Crystal, Symmetry, Functional, Remark, Mixing energy relative to Rb2Ca2Cl5Br and Rb2Sn2Cl5Br in the Cmmm structure [meV atom⁻¹]
SnCaRb2Cl5Br, "Amm2, orthorhombic", SCAN, doubtful: it includes the strain energy of another functional's geometry, 12.97